First-principles data

[HSE06-D3(BJ)//r2SCAN+rVV10] hydroxyl-covered β-Ga2O3(010) surface bearing 5.8 terminal and 5.8 bridging OH groups nm⁻², reaction OH* + CF3COOH → O2CCF3* + H2O (surface group's replacement), A = 1.37 nm² per surface cell (remark: not checked against measurements; no saddle was found; the barrier from the intact adsorbed state is unknown): overall energy barrier including desorption (largest rise from any state to a later one) = 0.79 eV
[RPBE//rev-vdW-DF2] TiCp adsorbed on Si-terminated C49-TiSi2(021) (axes a < c < b) (remark: the same calculation in rev-vdW-DF2 missed its lab check): formation energy relative to Ti(s), CH4(g) and H2(g) = 4.14 eV